First-principles data

r²SCAN predicts that Rb2K2HClBr2 in P2/m has an excess enthalpy over a mechanical mixture of P2/m K4HClBr2 and P2/m Rb4HClBr2 of 10.63 meV per atom.